Calculated properties

PBEsol gives orthorhombic ordered In$_{0.25}$Al$_{0.75}$As (space group #38) a D$_{calc}$ of 4.261 g/cm^3, an average distance from each atom to its closest neighbor of 2.477 Å, a unit cell dimension a of 4.090 Å, a length of lattice vector b of 8.177 Å, a unit-cell parameter c of 11.55 Å and a ⟨d$_{NN}$⟩ (In site, 4-fold coordination) of 2.592 Å. PBE0@PBE gives a 2D sheet of ordered In$_{0.5}$Ga$_{0.5}$Se$_{0.5}$Te$_{0.5}$ (remark: doubtful) an E$_{vac}$ − E$_{CBM}$ of 3.8 eV. PBEsol gives GeTaCSn (space group P3m1) a volume of 18 Å3/atom. PBE gives a 2D sheet of ordered WS$_{1.5}$Se$_{0.5}$ (in-plane ε$_{xx}$ = ε$_{yy}$ = +2%) an average distance from each atom to its closest neighbor of 2.452 Å, a distance between the outermost atomic planes of 3.257 Å, a distance from tungsten to the closest atom in its first coordination shell of 2.425 Å and a longest W bond length in the first coordination shell of 2.561 Å. rev-vdW-DF2 gives monoclinic Sn$_2$CGe (space group #6) (remark: doubtful) a DOS near E$_F$ (about ±0.2 eV) of 0.362 states/eV per atom. PBEsol gives CrFeNi2 (space group P4mm) a volume of 11 Å3/atom. PBEsol predicts that a 2D sheet of TaOBrI has an E$_{vac}$ − E$_{CBM}$ of 4.2 eV. PBE predicts that alpha-Si$_3$N$_4$ (applied [11-20]–[0001] shear of +3%) has an energy relative to the unstrained structure of 3.738 meV atom⁻¹ and a shearing stress (τ) of 3.729 GPa. r2SCAN gives cubic Sr$_2$ZnReO$_6$ (space group #225) a DOS near E$_F$ (about ±0.2 eV) of 0.403 states/eV per atom, a spin polarisation of the electronic states near the Fermi level of 99.97 % and a largest local magnetic moment (spin contribution) of 0.791 Bohr magnetons. PBE+D3(BJ) gives WMo3S8 (space group Pmm2) (-1.5% biaxial strain in the (010) plane) a longest W bond length in the first coordination shell of 2.396 Å and an ε$_⊥$ (normal to the (010) plane) of 0.525 %. PBE+D3(BJ) gives orthorhombic AlB$_3$N$_4$ (space group #44) an average electron effective mass of 0.66 m₀. r2SCAN gives trigonal In$_3$Al$_3$N$_5$P (space group #156) (ε$_{biax}$ = +0.75% in the (0001) plane) a volume of 15 Å3/atom.